| Formula | Symmetry | Functional | Effective mass of electrons [m_e] |
|---|---|---|---|
| Ag2BeSnSe4 | I-4 | r2SCAN+rVV10 | 0.14 |
| ErYO2(OH)2 | Pm | DFT (r2SCAN) | 0.49 |
| C4H7N2O3PZn | P212121 | r2SCAN+rVV10 | 5.10 |
| NaTmBr4 | P2/m | r2SCAN+rVV10 | 1.00 |
| rucklidgeite (PbBi2Te4) | - | r2SCAN+rVV10 | 0.20 |
| K3La(AsO4)2 | P21 | DFT (r2SCAN) | 0.53 |
| Ag3Mn(PO4)2 | P-1 | r2SCAN+U | 13.00 |
| H | Pa-3 | r2SCAN+rVV10 | 0.80 |
| Rb3PaS4 | Cmmm | r2SCAN+rVV10 | 7.90 |
| Cu2HgSiSe4 | Pmn21 | DFT (r2SCAN) | 0.09 |
| arsenopyrite-type rhodium diantimonide | - | HSE06 + SOC | 0.42 |
| Cs3Tl3CdCl8 | R-3m | r2SCAN+rVV10 | 0.75 |
| Ag2NiF4 | Pbam | r2SCAN+U | 0.53 |
| C20H16ClNO | P-1 | r2SCAN+rVV10 | 5.10 |
| RbGaMo2O8 | P-3m1 | DFT (r2SCAN) | 4.20 |
| RhPBr2 | P3m1 | r2SCAN+rVV10 | 0.52 |
| Y4Te3Se2S2 | C2/m | r2SCAN+rVV10 | 0.48 |
| Sr2PuS4 | Pbam | r2SCAN+rVV10 | 3.50 |
| NaSrP | P-62m | r2SCAN+rVV10 | 0.35 |
| foordite tin niobate | - | DFT (r2SCAN) | 2.40 |
| C2H2CdClN3 | C2/c | r2SCAN+rVV10 | 0.63 |
| ordered Rb0.5K0.5ScS2 | P-6m2 | DFT (r2SCAN) | 0.77 |
| CsUVO6 | P21/c | DFT (r2SCAN) | 6.00 |
| YbAl2S4 | Cccm | DFT (r2SCAN) | 0.67 |
| Ra2SrV2O8 | R3m | DFT (r2SCAN) | 3.00 |
| CuCrSbO6 | P42nm | r2SCAN+U | 1.60 |
| C17H15NO4 | P1 | r2SCAN+rVV10 | 8.90 |
| K2LaBiTe4 | P2/m | r2SCAN+rVV10 | 0.31 |
| CsBa2US5 | Immm | r2SCAN+rVV10 | 4.30 |
| Rb2BaIrO5 | Immm | DFT (r2SCAN) | 2.60 |
| BaH2SiP4O14 | P-1 | DFT (r2SCAN) | 0.56 |
| VH2Cl6 | C2 | r2SCAN+U+rVV10 | 14.00 |